DFT results

| Formula | Space group | Theory | Remark | Result | observed |
|---|---|---|---|---|---|
| W2C | Pbcn | MS2 | doubtful: it includes the strain energy of another functional's geometry | formation energy from the elements 0.0 eV/atom | W2C (phase not stated): formation enthalpy = -26 kJ/mol (298 K) |
| delafossite copper indium oxide | - | vdW-DF2 | - | computed VBM–CBM gap 0.6 eV | - |